Calculated properties

| Crystal | System | Functional | Remark | QCC C_Q for Zn-67 [MHz] |
|---|---|---|---|---|
| amorphous form of InGaZnO4 | Zn atom (bonded to 4 O; 3.93 Å from the defect) at an O vacancy holding one H (charge +1; as H on metal; the missing O was bonded to 1 Ga and 3 Zn; nearest metals Zn at 1.8 Å, Zn at 1.9 Å, Zn at 2.6 Å, Ga at 3.0 Å and In at 3.4 Å) | LAK on r2SCAN geometries | such values missed their lab check; a learned potential made the glass | -12.9 |
| a-In–Ga–Zn–O with cation ratio In:Ga:Zn = 1:3:6 | Zn atom (bonded to 4 O at 1.92 to 2.01 Å), non-defective cell, melt-quench realization 3 | HSE06 on r2SCAN geometries | such values missed their lab check; a learned potential made the glass; the sign means little, as η is near 1 | -13.8 |
| amorphous In-Ga-Zn oxide (In:Ga:Zn = 1:1:2) | Zn atom (bonded to 4 O at 1.95 to 2.03 Å), defect-free, quenched sample 4 | r2SCAN with semicore states | such values missed their lab check; a learned potential made the glass | 13.2 |